## the reaction CH3OH* → CH3* + OH* on Ir(211) precovered with 1.6 (EtCp) per nm², 1.82 nm² cell
r²SCAN+rVV10//rev-vdW-DF2 results
remark: the same calculation in rev-vdW-DF2 missed its lab check on clean surfaces' barriers
reaction barrier measured from the adsorbed reactant: 1.51 eV
reverse barrier height, E_b,rev, from products at infinite separation on the surface: 2.86 eV
E_TS relative to the gas-phase reactant: 0.56 eV

## cobalt substituted for aluminum at the coincidence interface of IrAl(110) and oxygen-terminated alpha-quartz SiO2(0001), Al-site substitutional solute 0.9 Å off the interface plane, 1 solute per 1.27 nm², 10:6 surface-cell ratio, 0° in-plane rotation, SiO2 under 1.4% and -0.6% strain
DFT-r2SCAN results
remark: not checked against measurements; an idealized interface, with no sites tried inside the SiO2; the partner has distorted; the host has moments that may be an artifact
solute segregation energy, referenced to a substitutional site in bulk IrAl (negative values favour segregation): 1.14 eV

## Sc-substituted wurtzite ZnO (cation-site fraction 8.33%) with compensating cation vacancies (cation-site fraction 4.17%), unstressed, disorder represented by a single Zn42Sc4O48 quasirandom cell
r²SCAN+rVV10 results
CN_eff(Zn): 4.0
average bond length of Zn: 1.967 Å
CN_eff(Sc): 4.1
average bond length of Sc: 2.011 Å
CN_eff(O): 3.8
average bond length of O: 1.970 Å

## near-interfacial V_O defect with one H atom added, a-Al2O3 on a-SiO2, at a depth of 0.5 Å in amorphous SiO2 from interface 1
DFT-HSE06 results
remark: one site in one model
net spin magnetic moment in charge state -1: 0.00 μ_B
shortest bond distance from the H atom, to a neighbouring Si, charge state -1: 1.448 Å
IAO charge on the hydrogen atom (q = -1): -0.12 e